{"compound": "Cr3Co4Ge2", "space_group": "P-3m1", "method": "r2SCAN meta-GGA", "remark": "doubtful", "volume [Å³ per atom]": 11.5}